Computed values

## orthorhombic Zr2MgAl [Cmmm, orthorhombic]
DFT (PBEsol) results
remark: doubtful
mean Fermi velocity: 3.132 10⁵ m/s

## tetragonal SrYAg2 [P4/mmm, tetragonal]
r2SCAN meta-GGA results
mean Fermi velocity: 4.697 10⁵ m/s
Drude plasma energy (mean over directions): 4.768 eV
Drude plasma energy (in the basal plane): 5.019 eV
Drude plasma energy (along c): 4.222 eV
resistivity times mean free path, ρλ (mean over directions): 11.81 10⁻¹⁶ Ω m²
resistivity times mean free path, ρλ (in the basal plane): 11.02 10⁻¹⁶ Ω m²

## monoclinic VCu [P21/m, monoclinic]
DFT-LDA results
remark: doubtful
mean Fermi velocity: 2.906 10⁵ m/s

## cubic ScRhNiCu [F-43m, cubic]
r2SCAN meta-GGA results
mean Fermi velocity: 3.602 10⁵ m/s
Drude plasma energy (mean over directions): 4.299 eV
resistivity times mean free path, ρλ (mean over directions): 13.24 10⁻¹⁶ Ω m²

## In2SbS [P4/mmm]
HSE06 hybrid DFT results
remark: doubtful
mean Fermi velocity: 10.72 10⁵ m/s

## orthorhombic TaPd2 [Immm, orthorhombic]
DFT-LDA results
mean Fermi velocity: 5.492 10⁵ m/s

## Pt2AgZn [P4/mmm], at 6 GPa
DFT (PBEsol) results
remark: doubtful
mean Fermi velocity: 9.397 10⁵ m/s

## tetragonal ordered Sr0.5Ca0.5Ag [P4/mmm, tetragonal]
MS-B86bl results
remark: doubtful: the k-mesh, or the interpolation on it, may be too coarse
mean Fermi velocity: 5.130 10⁵ m/s

## trigonal CV2 [P-3m1, trigonal]
HSE06 hybrid DFT results
remark: doubtful
mean Fermi velocity: 2.803 10⁵ m/s

## alpha-tantalum hemicarbide [P-3m1, trigonal], strained +3.6% in shear between [11-20] and [1-100]
rSCAN results
remark: doubtful
mean Fermi velocity: 4.425 10⁵ m/s

## cubic PdAg3 [Pm-3m, cubic]
vdW-DF3-opt2 results
mean Fermi velocity: 9.081 10⁵ m/s

## tetragonal YZr2Al [P4/mmm, tetragonal]
r2SCAN meta-GGA results
remark: doubtful
mean Fermi velocity: 2.451 10⁵ m/s

## cubic ordered Ti0.5Zr0.5Zn [Fm-3m, cubic]
DFT-LDA results
remark: doubtful
mean Fermi velocity: 2.743 10⁵ m/s

## tetragonal CaTiIr2 [P4/mmm, tetragonal]
MS-PBEl results
remark: doubtful
mean Fermi velocity: 5.873 10⁵ m/s

## trigonal CaLaZnCu [P3m1, trigonal]
vdW-DF-C09 results
remark: doubtful
mean Fermi velocity: 2.384 10⁵ m/s

## tetragonal Nb2CuSn [P4/mmm, tetragonal]
DFT (PBEsol) results
remark: doubtful
mean Fermi velocity: 5.098 10⁵ m/s

## SrYGa2 [Amm2]
WC results
mean Fermi velocity: 2.513 10⁵ m/s

## cubic TiTaWRh [F-43m, cubic]
DFT-LDA results
mean Fermi velocity: 3.909 10⁵ m/s

## hexagonal GaSn [P-6m2, hexagonal]
PBEsol+D3(BJ) results
remark: doubtful
mean Fermi velocity: 13.47 10⁵ m/s

## orthorhombic ScInAuAl [Pmmm, orthorhombic], at the lattice parameters of ScInGaAl
HSE06 hybrid DFT results
remark: doubtful
mean Fermi velocity: 8.398 10⁵ m/s

## MoNbAl2 [P4/mmm], on the lattice of TiNbAl2
r2SCAN meta-GGA results
remark: doubtful
mean Fermi velocity: 5.143 10⁵ m/s

## tetragonal CaYPt2 [P4/mmm, tetragonal], +1.5% strain along [001], no Poisson relaxation
rSCAN results
remark: doubtful
mean Fermi velocity: 6.888 10⁵ m/s

## tetragonal CaZrCo2 [P4/mmm, tetragonal], at the lattice parameters of CaZrIr2
rSCAN results
remark: doubtful
mean Fermi velocity: 3.168 10⁵ m/s

## tetragonal IrPt [P4/mmm, tetragonal]
DFT (PBEsol) results
remark: doubtful
mean Fermi velocity: 4.263 10⁵ m/s

## In2AuAg [Fm-3m], on the lattice of Mg2AuAg
DFT-LDA results
remark: doubtful
mean Fermi velocity: 10.65 10⁵ m/s

## MgMoRh2 [P4/mmm]
v2-sregTM results
remark: doubtful
mean Fermi velocity: 4.920 10⁵ m/s

## trigonal VTaP2 [P-3m1, trigonal], at the lattice parameters of VWP2
r2SCAN meta-GGA results
remark: doubtful
mean Fermi velocity: 2.883 10⁵ m/s
Drude plasma energy (along c): 3.264 eV

## trigonal AuPbAs [P3m1, trigonal], at the lattice parameters of AuSbAs
DFT (PBEsol) results
remark: doubtful
mean Fermi velocity: 9.845 10⁵ m/s

## tetragonal zirconium monosulfide (ZrS) [P4/nmm, tetragonal], biaxially strained by -1.6% in the (110) plane
HSE12s results
remark: doubtful
mean Fermi velocity: 5.227 10⁵ m/s

## MgY2Rh [P4/mmm]
optB88-vdW results
remark: doubtful
mean Fermi velocity: 3.551 10⁵ m/s

## SrPb2Bi [P4/mmm], +1.6% biaxial strain in the (110) plane, other dimensions held
vdW-DF-C09 results
mean Fermi velocity: 6.326 10⁵ m/s
energy relative to the unstrained cell: 5.103 meV/atom
mean in-plane stress, positive in tension: 1.534 GPa

## orthorhombic ordered W0.5Mo0.5Rh [Pmmm, orthorhombic]
HSE06 hybrid DFT results
remark: doubtful
mean Fermi velocity: 8.007 10⁵ m/s